When Sn2GeSiO8 in Cmm2 is calculated with HSE06, the calculated minimum vertical band gap is 3.293 eV.
We ran PBE on Li$_{3}$SbTe$_{4}$ in P$\bar{4}$3m, No. 215 and found that its enthalpy of formation is -0.5 eV atom⁻¹.